Simulation summary

Ru2Si (P63/mmc) (at 6 GPa) was studied in r2SCAN, where its atomic volume equals 12.9 Å^3/atom. TiWSi (P3m1) was studied in PBE, where its N(E) within ~0.2 eV of EF equals 0.579 states/eV per atom and its average Fermi velocity equals 2.136 10⁵ m/s. Hf3VWC5 (R3m, rhombohedral) was studied in SCAN (remark: doubtful: it includes the strain energy of another functional's geometry), where its formation enthalpy equals -0.71 eV per atom. calcium selenate (P6222, hexagonal) was studied in PBEsol, where its calculated bandgap energy equals 3.84 eV. CaFe2Si2O8 (P-3c1) was studied in PBE+U, where its formation enthalpy equals -2.71 eV per atom. Within PBEsol, Ba2ZrSnO6 (P4/mmm) (+1.5% uniaxial strain along [001]) is found to have an a of 4.152 Å, a c of 8.384 Å, a mass per unit volume of 6.670 g/cm3, a nearest-neighbor distance averaged over all atoms of 2.247 Å, a minimum distance from Zr to its nearest neighbors of 2.076 Å and a maximum first-shell bond length around zirconium of 2.114 Å. smithsonite (zinc(II) carbonate) (uniaxial strain ∥ [0001]: -3.6%, transverse dimensions constant) was studied in PET-MAD-S 1.6 (machine-learned potential), where its total energy per atom referenced to zero strain equals 6.161 meV per atom and its uniaxial tensile stress (negative in compression) equals -6.061 GPa. Within PBEsol, HfGeO4 (P-4m2) is found to have a mass per unit volume of 8.355 g/cm3, a nearest-neighbor distance averaged over all atoms of 1.953 Å, an a of 3.431 Å, a c of 5.322 Å and an average distance from the Ge site to its 4 nearest neighbors of 1.923 Å.